compound  space group  case  functional  resistivity × mean free path (constant MFP, based on direction-averaged conductivity) [×10⁻¹⁶ Ω m²]
Re2SbO6  C2/c  r2SCAN structure, axes b < c < a  DFT-HSE06  29.9